DFT-PBEsol predicts that Y2ZrO5 (C2/c) (biaxial ε∥ = +2.25%, (001) plane) has a cell parameter a of 11.98 Å, a b-axis lattice constant of 5.611 Å, a cell length c of 7.566 Å, a ρ of 5.053 g cm⁻³, a mean nearest-neighbour distance of 2.133 Å and a shortest center-to-vertex distance in the Zr coordination polyhedron of 2.100 Å.
DFT-PBEsol predicts that CaCo4O8 (R-3m) (uniaxial strain ε = +1% along [0001]) has a cell parameter a of 5.574 Å, a cell length c of 16.35 Å, a ρ of 4.571 g cm⁻³, a mean nearest-neighbour distance of 1.908 Å, a shortest center-to-vertex distance in the O coordination polyhedron of 1.855 Å and a longest O bond length in the first coordination shell of 1.883 Å.
DFT-PBEsol gives NiFe (R-3m) (+1% biaxial strain in the (0001) plane) a cell parameter a of 2.502 Å, a cell length c of 12.18 Å, a ρ of 8.641 g cm⁻³, a mean nearest-neighbour distance of 2.491 Å, a shortest center-to-vertex distance in the Ni coordination polyhedron of 2.491 Å and a longest Ni bond length in the first coordination shell of 2.502 Å. Experiment gives unstrained NiFe (tetrataenite, P4/mmm) a density of 8.275 g/cm³ (calculated from cell).
DFT-PBE gives CoAgGa2 (Amm2) a cell parameter a of 3.958 Å, a b-axis lattice constant of 2.711 Å, a cell length c of 12.74 Å, a ρ of 7.442 g cm⁻³ and a mean nearest-neighbour distance of 2.487 Å.